bare Mo(110) versus amorphous Si3N4 with 4.3 NH2 and 4.3 NH per nm², initial uptake of MoO2Cl2 after the inhibitor benzenethiol (100 Pa; a full layer wherever it stays), precursor at 10 Pa by transition-state theory on optB88-vdW//r2SCAN+rVV10 (no better than guessing on published processes) (remark: r2SCAN+rVV10 missed its lab check on sticking probabilities; first steps on ideal surfaces, not a film's selectivity; one patch of a glass that a learned potential made; the slab has a lower form; this approach missed its lab check on selectivity; uptake on Mo(110) may be too high) -> log10 of the uptake rate on Mo(110) over that on Si3N4 (400 °C) 10.1, log10 of the uptake rate on Mo(110) over that on Si3N4 (550 °C) 9.0